compound, system, method, remark, PL band width W(0 K) for electron capture by the -1 state [eV]
m-hafnium dioxide, "Cd incorporated on the Hf sublattice (Cd_Hf), spin state with total moment 1 μB for defect charge -1 and 0 μB for defect charge -2", HISS, one charge is never the lowest (negative U); such values missed their lab check, 0.57